hexagonal TaV$_{5}$N$_{6}$ in P$\bar{6}$m2 was studied in PET-OMat-S (machine-learned potential) (remark: without LO-TO splitting), where its top optical phonon equals 660 cm⁻¹.

Within DFT (PBE), rhombohedral Ga$_{5}$Sb$_{4}$As in R3m is found to have an energy of formation of -0.19 eV per atom.